Calculated properties

PET-OMat-S (machine-learned potential) run on AgCuTiZr (#99) finished: maximum zone-centre phonon frequency ω_max of the modelled cell = 257.1 cm⁻¹, mixing enthalpy with respect to P4mm Ti2AgCu and P4mm Zr2AgCu = 17.50 meV/atom
r²SCAN run on CsKSSb2Se3 (#1) finished: maximum zone-centre phonon frequency ω_max of the modelled cell = 323.2 cm⁻¹, mixing enthalpy with respect to P1 K2Sb2SSe3 and P1 Cs2Sb2SSe3 = 20.13 meV/atom